Computed values

Compound, Functional, Cell volume per atom [Å³/atom]
half-Heusler NiScSb, DFT (PBEsol), 18.2